compound & system & method & remark & result \\
\hline
amorphous InGaZnO4 of low density (5.24 g/cm³) & H on metal at an O vacancy holding two H (charge 0) & LAK on r2SCAN geometries & such values missed their lab check, which had only other elements; a learned potential made the glass; some sites include a lasting rearrangement of the glass & ²H nuclear quadrupole coupling constant C_Q (mean absolute value, 16 sites) 0.068 MHz; ²H nuclear quadrupole coupling constant C_Q (absolute value, minimum over 16 sites) 0.034 MHz; ²H nuclear quadrupole coupling constant C_Q (absolute value, maximum over 16 sites) 0.088 MHz; 1σ width of the distribution of ²H quadrupolar coupling (C_Q) magnitudes over 16 sites 0.015 MHz \\
clean TiO₂ anatase (101) & ordered monolayer of the amine C18H39N (R-NH2 → RNH2*, R = octadecyl) & rev-vdW-DF2 & not checked against measurements; a small difference, which magnifies errors & incremental reaction energy per added molecule (2.58 → 3.45 nm⁻², negative if exothermic) -2.5 eV; incremental reaction energy per added molecule (3.45 → 5.17 nm⁻², negative if exothermic) -2.3 eV \\
Si(100)-(2×1) with every dimer capped by one NH₂ and one H, the NH₂ groups aligned on one side of the row & reacted ClF3 (split into Cl (on Si) and 3 × F (on Si)), adsorbate coverage of 0.85 per nm² & r2SCAN on r2SCAN+rVV10 geometries & other products may be lower & ΔE_vac relative to the adsorbate-free surface 0.29 eV \\
isolated neutral H–Rh atom pair & lowest state found, E(AB) − E(A) − E(B) & scalar-relativistic r2SCAN & not checked against measurements & interaction energy at a separation of 0.05 Å 8504.8 eV; interaction energy at a separation of 0.07 Å 5316.5 eV; interaction energy at a separation of 0.1 Å 3101.0 eV; interaction energy at a separation of 0.125 Å 2144.7 eV; interaction energy at a separation of 0.15 Å 1555.1 eV; interaction energy at a separation of 0.2 Å 910.9 eV \\